First-principles data

## zinc-blende CdS (F$\bar{4}$3m), +2% (111) biaxial strain, out-of-plane dimension fixed
PBEsol results
total energy per atom referenced to zero strain: 8.287 meV/atom
average in-plane normal stress (+ tensile, − compressive): 2.625 GPa

## galena (PbS) (Fm$\bar{3}$m), (111)-plane biaxial strain: -1.5%
PET-MAD-S 1.6 (machine-learned potential) results
total energy per atom referenced to zero strain: 2.678 meV/atom
average in-plane normal stress (+ tensile, − compressive): -1.079 GPa

## AuGa$_{2}$ (Fm$\bar{3}$m), (001)-plane biaxial strain: +1.5%
PET-OMat-S (machine-learned potential) results
total energy per atom referenced to zero strain: 1.576 meV/atom
average in-plane normal stress (+ tensile, − compressive): 0.573 GPa

## MgZnSe$_{2}$ (R$\bar{3}$m), (0001)-plane biaxial strain: +1%
PBE results
total energy per atom referenced to zero strain: 1.569 meV/atom
average in-plane normal stress (+ tensile, − compressive): 1.323 GPa

## wurtzite SiC, (0001)-plane biaxial strain: -0.8%
Tersoff (force field) results
total energy per atom referenced to zero strain: 2.494 meV/atom
average in-plane normal stress (+ tensile, − compressive): -4.892 GPa

## GeSi$_{3}$ (Fmm2), uniaxially strained by +1% along [100]
PET-OMat-S (machine-learned potential) results
total energy per atom referenced to zero strain: 1.030 meV/atom
tension-positive uniaxial stress: 1.465 GPa

## B$_{2}$NP (P$\bar{4}$m2), uniaxially strained by +3% along [001]
PBE results
total energy per atom referenced to zero strain: 10.97 meV/atom
tension-positive uniaxial stress: 13.46 GPa

## K$_{2}$PdBr$_{4}$ (P4/mmm), [001] axis strained by +3%, remaining dimensions unchanged
PBEsol results
total energy per atom referenced to zero strain: 1.626 meV/atom
tension-positive uniaxial stress: 0.566 GPa

## wurtzite ZnS (P6$_{3}$mc), (0001)-plane biaxial strain: +2%
PET-OMat-S+D3(BJ) (machine-learned potential) results
total energy per atom referenced to zero strain: 6.892 meV/atom
average in-plane normal stress (+ tensile, − compressive): 2.869 GPa

## α-Sn, (001)-plane biaxial strain: +3%
MACE-MPA-0 (machine-learned potential) results
total energy per atom referenced to zero strain: 7.593 meV/atom
average in-plane normal stress (+ tensile, − compressive): 1.085 GPa

## antifluorite K$_{2}$Te, (001)-plane biaxial strain: -2%
PBE results
total energy per atom referenced to zero strain: 3.124 meV/atom
average in-plane normal stress (+ tensile, − compressive): -0.555 GPa

## B1 CaS, (111)-plane biaxial strain: -0.8%
PET-OMat-S (machine-learned potential) results
total energy per atom referenced to zero strain: 1.101 meV/atom
average in-plane normal stress (+ tensile, − compressive): -0.946 GPa

## Zn$_{2}$STe (R3m), (0001)-plane biaxial strain: +0.75%
PBE+D3(BJ) results
total energy per atom referenced to zero strain: 0.721 meV/atom
average in-plane normal stress (+ tensile, − compressive): 0.863 GPa

## zinc-blende CdSe (F$\bar{4}$3m), (001)-plane biaxial strain: +0.8%
PBEsol results
total energy per atom referenced to zero strain: 0.382 meV/atom
average in-plane normal stress (+ tensile, − compressive): 0.338 GPa

## Pt (Fm-3m), -1.2% biaxial strain in the (001) plane
EAM (force field) results
total energy per atom referenced to zero strain: 3.268 meV/atom
average in-plane normal stress (+ tensile, − compressive): -2.942 GPa

## Sc$_{3}$AlN$_{4}$ (I4/mmm), +1% (001) biaxial strain, out-of-plane dimension fixed
MACE-MPA-0 (machine-learned potential) results
total energy per atom referenced to zero strain: 3.241 meV/atom
average in-plane normal stress (+ tensile, − compressive): 4.671 GPa